Calculated properties

C7H4O6Ru (P21/c), recoil-free γ-ray resonance absorption by ruthenium-99
functional: r2SCAN+rVV10
chemical isomer shift of Ru relative to ruthenium metal: -0.09 mm/s
eQV_zz(Ru): -0.73 mm/s
EFG V_zz (Ru): -9.39 ×10²¹ V/m²
(V_xx − V_yy)/V_zz at the Ru site: 0.85

V4Mn5Ru (P4/mmm), recoil-free γ-ray resonance absorption by ruthenium-99
functional: r2SCAN
chemical isomer shift of Ru relative to ruthenium metal: -0.10 mm/s
eQV_zz(Ru): -0.50 mm/s
EFG V_zz (Ru): -6.45 ×10²¹ V/m²
(V_xx − V_yy)/V_zz at the Ru site: 0.00

Y2CoRu3 (R-3m), recoil-free γ-ray resonance absorption by ruthenium-99
functional: r2SCAN
chemical isomer shift of Ru relative to ruthenium metal: 0.17 mm/s
eQV_zz(Ru): 0.29 mm/s
EFG V_zz (Ru): 3.77 ×10²¹ V/m²
(V_xx − V_yy)/V_zz at the Ru site: 0.39

Sc3Ru3SiP2 (P-62m), recoil-free γ-ray resonance absorption by ruthenium-99
functional: r2SCAN
chemical isomer shift of Ru relative to ruthenium metal: -0.34 mm/s
eQV_zz(Ru): 0.25 mm/s
EFG V_zz (Ru): 3.26 ×10²¹ V/m²
(V_xx − V_yy)/V_zz at the Ru site: 0.19

Sr3ZnRu2O9 (P-3m1), recoil-free γ-ray resonance absorption by ruthenium-99
functional: r2SCAN
chemical isomer shift of Ru relative to ruthenium metal: 0.06 mm/s
eQV_zz(Ru): -0.03 mm/s
EFG V_zz (Ru): -0.44 ×10²¹ V/m²
(V_xx − V_yy)/V_zz at the Ru site: 0.00

La2RuGa6 (Fm-3m), recoil-free γ-ray resonance absorption by ruthenium-99
functional: r2SCAN
chemical isomer shift of Ru relative to ruthenium metal: -0.54 mm/s
eQV_zz(Ru): 0.00 mm/s

NiRuAs6 (C2/m), recoil-free γ-ray resonance absorption by ruthenium-99
functional: r2SCAN
chemical isomer shift of Ru relative to ruthenium metal: -0.30 mm/s
eQV_zz(Ru): -0.15 mm/s
EFG V_zz (Ru): -1.91 ×10²¹ V/m²
(V_xx − V_yy)/V_zz at the Ru site: 0.32

Ca2Ni3RuGe4 (P-4m2), recoil-free γ-ray resonance absorption by ruthenium-99
functional: r2SCAN
chemical isomer shift of Ru relative to ruthenium metal: -0.36 mm/s
eQV_zz(Ru): 0.06 mm/s
EFG V_zz (Ru): 0.76 ×10²¹ V/m²
(V_xx − V_yy)/V_zz at the Ru site: 0.00

MgRu2Sn2 (P4/mbm), 99Ru Mössbauer spectrum
functional: r2SCAN
chemical isomer shift of Ru relative to ruthenium metal: -0.65 mm/s
eQV_zz(Ru): -0.18 mm/s
EFG V_zz (Ru): -2.35 ×10²¹ V/m²
(V_xx − V_yy)/V_zz at the Ru site: 0.66

V4ReRu (P4/mmm), recoil-free γ-ray resonance absorption by ruthenium-99
functional: r2SCAN
chemical isomer shift of Ru relative to ruthenium metal: 0.13 mm/s
eQV_zz(Ru): -0.26 mm/s
EFG V_zz (Ru): -3.38 ×10²¹ V/m²
(V_xx − V_yy)/V_zz at the Ru site: 0.00

Nb4Mn3Ru (Pmmm), recoil-free γ-ray resonance absorption by ruthenium-99
functional: r2SCAN
chemical isomer shift of Ru relative to ruthenium metal: 0.15 mm/s
eQV_zz(Ru): 0.18 mm/s
EFG V_zz (Ru): 2.32 ×10²¹ V/m²
(V_xx − V_yy)/V_zz at the Ru site: 0.56

VRuAs (F-43m), recoil-free γ-ray resonance absorption by ruthenium-99
functional: r2SCAN
chemical isomer shift of Ru relative to ruthenium metal: -0.15 mm/s
eQV_zz(Ru): 0.00 mm/s

LaRuBN (P4/nmm), recoil-free γ-ray resonance absorption by ruthenium-99
functional: r2SCAN
chemical isomer shift of Ru relative to ruthenium metal: -0.03 mm/s
eQV_zz(Ru): 0.71 mm/s
EFG V_zz (Ru): 9.14 ×10²¹ V/m²
(V_xx − V_yy)/V_zz at the Ru site: 0.00

UPuRuPd (F-43m), recoil-free γ-ray resonance absorption by ruthenium-99
functional: r2SCAN
chemical isomer shift of Ru relative to ruthenium metal: -0.12 mm/s
eQV_zz(Ru): 0.01 mm/s
EFG V_zz (Ru): 0.143 ×10²¹ V/m²
(V_xx − V_yy)/V_zz at the Ru site: 0.00

Sc3RuZn8 (R3m), recoil-free γ-ray resonance absorption by ruthenium-99
functional: r2SCAN
chemical isomer shift of Ru relative to ruthenium metal: -0.63 mm/s
eQV_zz(Ru): 0.00 mm/s
EFG V_zz (Ru): 0.032 ×10²¹ V/m²
(V_xx − V_yy)/V_zz at the Ru site: 0.00

Cr2RuC (R3m), recoil-free γ-ray resonance absorption by ruthenium-99
functional: r2SCAN
chemical isomer shift of Ru relative to ruthenium metal: 0.02 mm/s
eQV_zz(Ru): -0.26 mm/s
EFG V_zz (Ru): -3.36 ×10²¹ V/m²
(V_xx − V_yy)/V_zz at the Ru site: 0.08